Simulation summary

According to r²SCAN on r²SCAN+rVV10 geometries, a surface Ru atom (bonded to 9 Ru, and to Si of the adsorbate; level with the adsorbate-free surface's top heavy atom) beside the adsorbed product of the step SiMe3(NMe2) → SiMe3* + NMe2* on clean Ru(0001) surface (adsorption density 0.99 nm⁻²) (remark: the product may have lower forms) has a Bader charge on Ru in the ground state of -0.34 e and a final-state Bader charge of Ru, including the core-hole charge of -0.62 e.